Q: What does DFT (PBEsol) give for orthorhombic TiMo5Co4Si6 [Amm2]?
A: The electronic DOS in a window of about ±0.4 eV centered on the Fermi energy is 0.664 states/eV per atom.

Q: What does SevenNet-0 (machine-learned potential) give for a neutral H interstitial in Hf5CN4 [I4/m] (30-atom cell, from the pure elements)?
A: The E_f is 1.07 eV.

Task: estimate the DFT (PBE) result for NiAs-type PtSb(10-10) surface (film thickness 14.6 Å).
Answer: workfunction 4.48 eV

Q: What does DFT (PBEsol) give for the neutral point defect O_{i} in rhombohedral Hf5C4N [R-3m] (30-atom supercell)?
A: The electronic DOS in a window of about ±0.4 eV centered on the Fermi energy is 0.173 states/eV per atom.

Task: estimate the DFT (PBE) result for the neutral point defect H_{i} in rutile-type IrO2 (supercell size: 24 atoms, chemical potential limit: Ir-rich).
Answer: E_f 0.20 eV

Task: estimate the DFT (PBEsol) result for B31 NiSi(100) surface (film thickness 5.1 Å).
Answer: workfunction 4.92 eV
In experiments on NiSi (Pnma), the work function is 4.82 eV.

Q: What does DFT (PBEsol) give for orthorhombic HfGeSi [F222] (remark: doubtful)?
A: The cell length b is 8.671 angstrom and the c-axis length is 8.966 angstrom.

Task: estimate the DFT-LDA result for monoclinic ZnP2(001) surface (film thickness 11.2 Å) (remark: doubtful: it includes the strain energy of another functional's geometry).
Answer: surface energy σ 0.88 J/m2

Task: estimate the SevenNet-l3i5 (machine-learned potential) result for the neutral point defect V_{Si} (site 1 of 5) in rhombohedral SnSi13 [R3] (supercell size: 42 atoms, chemical potential limit: Si-rich).
Answer: E_f 1.38 eV

Q: What does r2SCAN meta-GGA give for a (0001) surface slab of Ti (≈12 Å thick, Ti → Cu substitution at the outermost Ti sites) (remark: doubtful)?
A: The electronic DOS in a window of about ±0.2 eV centered on the Fermi energy is 0.540 states/eV per atom.

Q: What does EAM (force field) give for the (001) surface of Ta2Mo [Fmmm] (13.6 Å film)?
A: The surface energy σ is 2.13 J/m2.

Q: What does vdW-DF2 give for tetragonal Cu2Sb [P4/nmm] (remark: doubtful: it includes the strain energy of another functional's geometry)?
A: The heat of formation is 0.32 eV atom⁻¹.
Experiment gives Cu2Sb (P4/nmm) a formation enthalpy of -12.6 kJ/mol (γ).

Task: estimate the DFT (PBEsol) result for orthorhombic ordered ZnS0.8Se0.2 [Imm2].
Answer: heat of formation -0.79 eV atom⁻¹

Q: What does DFT-LDA give for SnSi4Ge5 [R3m]?
A: The electronic DOS in a window of about ±0.4 eV centered on the Fermi energy is 0.061 states/eV per atom.

Task: estimate the DFT (PBEsol) result for orthorhombic SrCaSi(010) surface [Pnma] (film thickness 4.9 Å).
Answer: workfunction 2.19 eV

Task: estimate the MACE-MPA-0 (machine-learned potential) result for a neutral Si vacancy (next to 5 Co, 2 Ir and 6 Si) in IrCo3Si4 [R3] (32-atom cell, from the pure elements).
Answer: E_f 1.58 eV

Task: estimate the PET-OMat-S+D3(BJ) (machine-learned potential) result for cubic BSb.
Answer: volume 17.8 A^3/atom

Task: estimate the WC result for the neutral point defect Al_{As} (next to 1 Al and 3 Ga) in tetragonal ordered Ga0.8Al0.2As [I-4] (30-atom supercell).
Answer: calculated maximum gap around the Fermi energy 0.228 eV and calculated occupied-unoccupied gap 0.000 eV
Measurements on Ga0.8Al0.2As (alloy, F-43m) find a band gap of 1.76 eV (film, low temperature, -400 mV bias, photocurrent onset).

Q: What does optB86b-vdW give for the (100) surface of FeTeS [Pmn21] (7.2 Å film) (remark: doubtful: it includes the strain energy of another functional's geometry)?
A: The surface energy σ is 1.27 J/m2.

Task: estimate the DFT (PBEsol) result for the neutral point defect V_{Te} in monoclinic ordered GeS0.5Te0.5 [Pm] (32-atom supercell).
Answer: average outward relaxation of the first-neighbor shell around the defect -0.150 angstrom and maximum host-atom displacement Δr_max 0.548 angstrom

Q: What does PET-MAD-S 1.6 (machine-learned potential) give for Ti substituting for Nb in TaNbO5 [Pm] (1 in 4)?
A: The substitution energy E_sub is 0.83 eV.

Q: What does DFT (PBEsol) give for tetragonal CoNiAl2(110) surface [P4/mmm] (film thickness 4.0 Å)?
A: The surface energy σ is 2.17 J/m2.

Q: What does DFT-LDA give for a sheet of GaTeCl [Pnnm] (3 layers)?
A: The EA is 4.41 eV.

Q: What does r2SCAN meta-GGA give for wurtzite InSb(11-20) surface [P6_3mc] (film thickness 9.2 Å)?
A: The mean NN distance is 2.816 angstrom, the distance between the top and bottom atomic planes of the slab is 7.475 angstrom and the shortest interatomic distance d_min is 2.800 angstrom.

Q: What does DFT-LDA give for GeSSe [P3m1]?
A: The electronic DOS in a window of about ±0.4 eV centered on the Fermi energy is 0.229 states/eV per atom.

Q: What does DFT (PBEsol) give for monoclinic Zn2SnSiN4 [Pc]?
A: The volume is 11.7 A^3/atom.

Q: What does DFT (PBE) give for the neutral point defect V_{Si} (site 2 of 5) in monoclinic ordered Ge0.5Si2.5N4 [Pm] (28-atom simulation cell, with respect to the elemental phases) (remark: doubtful: the run may have ended in a false, metastable or unconverged electronic or spin state)?
A: The E_f is 11.29 eV.

Q: What does rigid-ion Morse (force field) give for orthorhombic GeTiO4(100) surface [Cmmm] (film thickness 9.6 Å)?
A: The surface energy σ is 1.91 J/m2.

Q: What does DFT-LDA give for the neutral point defect V_{Ga} (site 3 of 3) in trigonal ordered Ga0.75Al0.25N [P3m1] (32-atom supercell) (remark: doubtful: the moment doesn't fit the electron count, so bands are partly filled on this k-mesh)?
A: The net μ_spin per cell is 1.438 μ_B and the maximum atom-resolved spin moment is 0.337 μ_B.

Task: estimate the PET-OMAD-S (machine-learned potential) result for Br substituting for Cl in Cu3TeS3Cl [R3m] (1 in 4).
Answer: substitution energy E_sub 0.32 eV

Task: estimate the DFT-LDA result for the neutral point defect As_{i} in rhombohedral Tl3AsSe3 [R3m] (28-atom simulation cell, with respect to the elemental phases) (remark: doubtful: it includes the strain energy of another functional's geometry).
Answer: E_f 0.83 eV

Task: estimate the PET-OMat-S (machine-learned potential) result for monoclinic TaMnGe4(100) surface [C2/m] (film thickness 16.3 Å).
Answer: surface energy σ 0.82 J/m2